r²SCAN+rVV10 with HSE06 band edges gives the point defect Gd(Mg) in cubic ordered Mg0.75Cd0.25Te (P-43m) (ordered phase of the alloy) (remark: the carriers may be the host's own; spin-orbit coupling matters here, and is left out; the host's gap may be too narrow; this method missed its lab check; 4f levels left out) a transition level above valence band (+1/-1) of 2.50 eV and a transition level below conduction band (+1/-1) of 0.25 eV. r²SCAN with a full core hole gives an O atom (neighbours Ga at 1.81 Å (which has 4 O), Ga at 1.84 Å (4 O), Ga at 2.04 Å (3 O); 2.94 Å from the defect) at an O vacancy (charge 0; the missing O was bonded to 4 Ga; nearest metals Ga at 1.5 Å, Ga at 2.0 Å, Ga at 2.3 Å, Ga at 2.4 Å and Ga at 3.3 Å) in amorphous In-Ga oxide (In:Ga = 1:5) (remark: such values missed their lab check; a learned potential made the glass) a shift of the onset of the O K-edge absorption (relative to the same atom without the defect) of -0.95 eV and a shift of the centroid of the O K-edge absorption (relative to the same atom without the defect) of -0.33 eV.